Simulation summary

| Formula | Symmetry | System | Method | CBM effective mass [m₀] |
|---|---|---|---|---|
| In2GaYN4 | Pm | at 6 GPa | LDA | 0.13 |